r²SCAN+U run on monoclinic magnesium titanium vanadium oxide Mg12TiV5O18 (C2/m) (remark: the magnetic order is undecided) finished: net magnetization = 0.03 μB per atom
r2SCAN run on CaIr2Sn (Cmcm) finished: net magnetization = 0.00 μB per atom
r2SCAN run on orthorhombic cerium gallate (CeGaO3) (Pnma) (remark: the magnetic order is undecided) finished: net magnetization = 0.20 μB per atom
r2SCAN run on rhombohedral Al15Li2O32TaZn6 (R-3m) finished: net magnetization = 0.00 μB per atom
r²SCAN+rVV10 run on ZnInAsTe (R3m) finished: net magnetization = 0.00 μB per atom
r²SCAN+rVV10 run on In2O3 (R-3m) finished: net magnetization = 0.00 μB per atom
r²SCAN+rVV10 run on trigonal Pt3CuAg2 intermetallic (P-3m1) finished: net magnetization = 0.00 μB per atom
r²SCANh run on monoclinic Ag16Hg6NaO32RuSi8 (C2) (remark: the magnetic order is undecided) finished: net magnetization = 0.05 μB per atom
r2SCAN run on Zr2O3I2 (C2/m) finished: net magnetization = 0.00 μB per atom
PBEsol run on tetragonal niobium(IV) sulfide (NbS2) (I4/m) finished: net magnetization = 0.00 μB per atom
r²SCAN+rVV10 run on trigonal cesium zirconium oxide Cs4Zr5O12 (P-3m1) finished: net magnetization = 0.00 μB per atom
PBEsol run on Sc5InN5 (P4/mmm) finished: net magnetization = 0.00 μB per atom